Calculated properties

Magnesium incorporated on the tin sublattice (Mg_{Sn}) in ordered Sn₀.₂Ge₀.₂Si₀.₆ (R3̄m) (1 out of 6) was studied in PBEsol (remark: doubtful: it relaxed to a cell whose proportions differ from the given one's by over 8%), where its ΔE_sub equals 1.2 eV.
Iron incorporated on the boron sublattice (Fe_{B}) in c-BAs (1 out of 27) was studied in PET-OMat-S (machine-learned potential), where its ΔE_sub equals 2.1 eV.
Within r2SCAN+D3(BJ), Ge substituting for Al in CaCu2Al2 (I4/mmm) (1 in 10) is found to have a ΔE_sub of -0.2 eV.
Fluorine incorporated on the oxygen sublattice (F_{O}) (next to 1 Cd and 3 Zn) in ordered Mg₀.₅Cd₀.₂₅Zn₀.₂₅O (P3m1) (1 out of 16) was studied in HSE06 (remark: doubtful: it includes the strain energy of another functional's geometry), where its ΔE_sub equals -0.1 eV.
Within mBEEF, yttrium incorporated on the chromium sublattice (Y_{Cr}) in A15 Cr₃Si (1 out of 24) is found to have a ΔE_sub of 3.9 eV.
Gallium incorporated on the cadmium sublattice (Ga_{Cd}) in strontium cadmium oxide Sr₂CdO₃ (Imm2) (1 out of 5) was studied in optB88-vdW (remark: doubtful: it includes the strain energy of another functional's geometry), where its ΔE_sub equals 0.0 eV.
Tellurium incorporated on the sulfur sublattice (Te_{S}) (site 2 of 3) in La₃CuSiS₇ (P6₃) (1 out of 14) was studied in r2SCAN+D3(BJ)-ATM (remark: doubtful: it includes the strain energy of another functional's geometry), where its ΔE_sub equals 1.8 eV.
Within HSE06, zinc incorporated on the silver sublattice (Zn_{Ag}) (site 1 of 2) in intermetallic Ag₃Sn (I4/mmm) (1 out of 24) is found to have a ΔE_sub of 0.2 eV.
Within r²SCAN, tin incorporated on the aluminum sublattice (Sn_{Al}) (site 1 of 2) in ordered Ga₀.₄Al₀.₆N (I4̄m2) (1 out of 15) is found to have a ΔE_sub of 5.7 eV.
Within HSE06, silicon incorporated on the gallium sublattice (Si_{Ga}) (site 2 of 3) in ordered Mg₀.₅Zn₁.₅LaGa₂ (C222) (1 out of 12) is found to have a ΔE_sub of 0.4 eV.
Within HSE06, Ge substituting for As (site 1 of 4) in CdAl4As4Se (R3m) (1 in 16) (remark: doubtful: it includes the strain energy of another functional's geometry) is found to have a ΔE_sub of 2.3 eV.
Cr substituting for V in BaV2P2 (I4/mmm) (1 in 10) was studied in PBEsol, where its ΔE_sub equals 0.5 eV.
Bismuth incorporated on the lead sublattice (Bi_{Pb}) in lead sulfide PbS (P6₃/mmc) (1 out of 18) was studied in r²SCAN, where its ΔE_sub equals 1.2 eV.
Within BEEF-vdW, beryllium incorporated on the copper sublattice (Be_{Cu}) (site 1 of 2) in copper niobium oxide Cu₃Nb₂O₈ (P1̄) (1 out of 6) (remark: not the ground state; doubtful: it includes the strain energy of another functional's geometry) is found to have a ΔE_sub of -3.2 eV.
Within HSE06, boron incorporated on the carbon sublattice (B_{C}) (site 2 of 3) in NbSi₄C₅ (I4̄m2) (1 out of 25) (remark: doubtful: it includes the strain energy of another functional's geometry) is found to have a ΔE_sub of 1.4 eV.
Within AM05, silicon incorporated on the aluminum sublattice (Si_{Al}) in intermetallic TiAuAl (I4mm) (1 out of 9) (remark: doubtful: it includes the strain energy of another functional's geometry) is found to have a ΔE_sub of 0.1 eV.
Within HSE06, Y substituting for Ba in BaFeO3 (Pm-3m) (1 in 7) (remark: doubtful: it includes the strain energy of another functional's geometry) is found to have a ΔE_sub of -3.3 eV.
Sn substituting for In in AuCu4In (F-43m) (1 in 4) was studied in r²SCAN, where its ΔE_sub equals 0.3 eV.
Palladium incorporated on the nickel sublattice (Pd_{Ni}) (6-fold site) in nickel gold selenide Ni₂AuSe₃ (P3̄m1) (1 out of 12) was studied in HSE06, where its ΔE_sub equals -0.2 eV.
Within MACE-MPA-0 (machine-learned potential), arsenic incorporated on the tellurium sublattice (As_{Te}) (next to 1 V and 2 Zr) in zirconium vanadium telluride Zr₃VTe₈ (R3̄m) (1 out of 16) (remark: doubtful: it includes the strain energy of another functional's geometry) is found to have a ΔE_sub of 0.9 eV.
Arsenic incorporated on the phosphorus sublattice (As_{P}) in yavapaiite-type BaHfP₂O₈ (1 out of 6) was studied in r²SCAN (remark: doubtful), where its ΔE_sub equals 4.1 eV.
Within r2SCAN+SOC, antimony incorporated on the selenium sublattice (Sb_{Se}) in TiSn₃S₆Se₂ (C2) (1 out of 4) (remark: doubtful: it includes the strain energy of another functional's geometry) is found to have a ΔE_sub of 1.6 eV.
Lanthanum incorporated on the yttrium sublattice (La_{Y}) in intermetallic CaYPd₄Al₂ (P6̄m2) (1 out of 4) was studied in TPSS (remark: doubtful: it includes the strain energy of another functional's geometry), where its ΔE_sub equals 0.4 eV.
Within HSE06, nitrogen incorporated on the carbon sublattice (N_{C}) in Si₃C (P6̄m2) (1 out of 8) is found to have a ΔE_sub of 0.3 eV.